Calculated properties

compound & symmetry & method & remark & result \\
\hline
BaAuSn2 & Cmcm & r2SCAN & - & lightness (L*) 76; color coordinate a* 0.00; CIE 1976 b* coordinate -4; chroma C* 4 \\
Sr6Au2Ga & Fmmm & r2SCAN+rVV10 & - & average volume per atom 35.8 Å³/atom \\
Dy2Mo2O7 & I41/a & r2SCAN+U & 4f levels left out; 4f moments left out & slope of Eg versus pressure -10.4 meV/GPa; computed V(dE_g/dV) 2.07 eV; computed dE_g^dir/d ln V 1.29 eV; volume dependence of the magnetic moment, ∂ln m/∂ln V 0.15; bulk modulus of elasticity 200 GPa \\
K2CeI2Cl4 & C2/m & r2SCAN+rVV10 shifted to the HSE06 gap & - & refractive index at 589 nm for light polarized along b 1.94; n(589 nm) at 15° from c 1.96; refractive index for 589 nm light polarised at an angle of 50° to the a-axis 2.27 \\
C7H15F6N2O2P & P21 & r2SCAN+rVV10 & - & computed minimum vertical gap between the valence and conduction bands 5.27 eV \\
SrAuF6 & P-1 & r2SCAN & - & average volume per atom 13.3 Å³/atom \\
TlCoSbCl6 & P312 & r2SCAN+U+rVV10 & - & average net Bader charge per Tl atom 0.79 e; average net Bader charge per Co atom 1.28 e; average net Bader charge per Sb atom 1.71 e; average net Bader charge per Cl atom -0.63 e \\
BaCu2F8 & P-1 & r2SCAN & - & mean Bader atomic volume of barium 24.7 Å³; mean Bader atomic volume of copper 7.2 Å³; mean Bader atomic volume of fluorine 13.6 Å³ \\